| formula | space group | system | theory | remark | result | measured |
|---|---|---|---|---|---|---|
| Fe4N | Pm-3m | spins ferromagnetic | LAK | - | DOS near EF (about ±0.2 eV) 0.490 states/eV per atom; near-EF spin polarization -85.35 %; highest spin moment of any atom 3.090 Bohr magnetons | Fe4N (perovskite type, Pm-3m): ordered moment = 2 μB (for Fe, Fe(f) site) |
| Rb2Sn2H5Br | P4/mmm | - | revPBE | doubtful | DOS near EF (about ±0.2 eV) 0.057 states/eV per atom | - |
| IrCuAl | C2/m | - | revPBE | - | DOS near EF (about ±0.2 eV) 0.512 states/eV per atom | - |
| CoZnTe2 | P-3m1 | -0.75% [11-20] uniaxial strain | rSCAN | - | DOS near EF (about ±0.2 eV) 0.714 states/eV per atom; mean carrier speed at the Fermi energy 4.212 10⁵ m/s | - |
| NaCl-type BAs | - | - | GFN1-xTB (tight binding) | - | DOS near EF (about ±0.2 eV) 0.363 states/eV per atom; mean carrier speed at the Fermi energy 11.32 10⁵ m/s; energy difference ΔE with respect to the zincblende phase 902.2 meV/atom | - |
| Sr2HfNbO6 | P4/mmm | - | rSCAN | - | DOS near EF (about ±0.2 eV) 0.271 states/eV per atom | - |
| CoAgAlAs | Pm | under biaxial strain of -2.25% in the (001) plane | DFT-PBE | - | DOS near EF (about ±0.2 eV) 0.546 states/eV per atom; strain energy 6.666 meV/atom; mean in-plane stress σ∥ (positive = tensile) -3.201 GPa | - |
| 1T-PtSe2 | - | - | DFT-PBE | - | DOS near EF (about ±0.2 eV) 0.233 states/eV per atom | - |
| Ti3Ir3GeSi2 | P-62m | at 12 GPa | TPSS | - | DOS near EF (about ±0.2 eV) 0.639 states/eV per atom | - |
| ZrTiN2 | P-3m1 | - | optB86b-vdW | - | DOS near EF (about ±0.2 eV) 0.433 states/eV per atom | - |
| A15 Nb3Ge | - | +2% biaxial (110) strain at constant perpendicular cell length | RPBE | - | DOS near EF (about ±0.2 eV) 1.329 states/eV per atom | - |
| MoHfCN | R3m | - | MS2 | - | DOS near EF (about ±0.2 eV) 0.364 states/eV per atom; mean carrier speed at the Fermi energy 5.411 10⁵ m/s | - |
| ScHgC2 | P4/nmm | - | DFT (r2SCAN) | - | DOS near EF (about ±0.2 eV) 0.391 states/eV per atom | - |
| ZrTiSi2 | Pmmm | - | DFT (LDA) | doubtful: the k-mesh, or the interpolation on it, may be too coarse | DOS near EF (about ±0.2 eV) 0.502 states/eV per atom; mean carrier speed at the Fermi energy 4.694 10⁵ m/s | - |
| sudburyite (PdSb) | P63/mmc | - | DFT-PBEsol | - | DOS near EF (about ±0.2 eV) 0.476 states/eV per atom | - |
| Cr2WMoN4 | Pmm2 | +1.5% biaxial (001) strain at constant perpendicular cell length | DFT (r2SCAN) | - | DOS near EF (about ±0.2 eV) 0.420 states/eV per atom; near-EF spin polarization 71.67 %; highest spin moment of any atom 2.394 Bohr magnetons | - |
| MoP2 | C2/m | - | DFT-PBEsol | - | DOS near EF (about ±0.2 eV) 0.224 states/eV per atom | - |
| PtTa4C4Sn | P3m1 | - | DFT-PBEsol | - | DOS near EF (about ±0.2 eV) 0.602 states/eV per atom | - |
| PbGe | F-43m | - | revPBE | - | DOS near EF (about ±0.2 eV) 0.193 states/eV per atom; mean carrier speed at the Fermi energy 7.777 10⁵ m/s | - |
| HfZr3C4 | C2/m | - | DFT (r2SCAN) | - | DOS near EF (about ±0.2 eV) 0.127 states/eV per atom | - |
| CSi2 | P-3m1 | +1.5% strain along the [11-20] axis, no transverse cell relaxation | DFT-PBEsol | - | DOS near EF (about ±0.2 eV) 0.210 states/eV per atom; strain energy 1.892 meV/atom; tension-positive uniaxial stress 3.421 GPa | - |
| NiAs-type CrSb | - | at 5 GPa | DFT-PBEsol | - | DOS near EF (about ±0.2 eV) 0.597 states/eV per atom; near-EF spin polarization 20.31 %; highest spin moment of any atom 2.429 Bohr magnetons | CrSb (NiAs type, P63/mmc) at ambient pressure: ordered moment = 2.8 μB (for Cr, neutron diffraction) |
| ZrVN2 | P4/mmm | +1.5% uniaxial strain along [110] | DFT-PBE | - | DOS near EF (about ±0.2 eV) 0.726 states/eV per atom; mean carrier speed at the Fermi energy 3.920 10⁵ m/s; near-EF spin polarization 42.89 %; highest spin moment of any atom 1.051 Bohr magnetons | - |
| CSi3 | P-3m1 | - | DFT-PBE | - | DOS near EF (about ±0.2 eV) 0.178 states/eV per atom | - |
| ZnB4Ge | Pmmm | at 3 GPa | DFT (LDA) | - | DOS near EF (about ±0.2 eV) 0.196 states/eV per atom | - |
| zinc-blende InBi | - | under biaxial strain of +2% in the (110) plane | DFT-PBE | doubtful | DOS near EF (about ±0.2 eV) 0.094 states/eV per atom | - |
| RuFe3Pb4 | R3 | - | TPSS | - | DOS near EF (about ±0.2 eV) 0.554 states/eV per atom; near-EF spin polarization -28.52 %; highest spin moment of any atom 2.496 Bohr magnetons | - |
| Hf2S2SeTe | - | atomically thin sheet | DFT-PBE | doubtful | DOS near EF (about ±0.2 eV) 0.100 states/eV per atom | - |
| TaNbC2 | R-3m | +3% biaxial (0001) strain at constant perpendicular cell length | DFT-PBEsol | - | DOS near EF (about ±0.2 eV) 0.370 states/eV per atom; mean carrier speed at the Fermi energy 6.906 10⁵ m/s | - |
| Au3Cd2 | P-3m1 | - | DFT-PBE | - | DOS near EF (about ±0.2 eV) 0.310 states/eV per atom | - |
| NiAs-type NiBi | - | under biaxial strain of +0.8% in the (11-20) plane | DFT-PBEsol | - | DOS near EF (about ±0.2 eV) 0.634 states/eV per atom; strain energy 1.008 meV/atom; mean in-plane stress σ∥ (positive = tensile) 1.109 GPa | - |
| In2GaSb3 | P3m1 | - | revTPSS | - | DOS near EF (about ±0.2 eV) 0.035 states/eV per atom | - |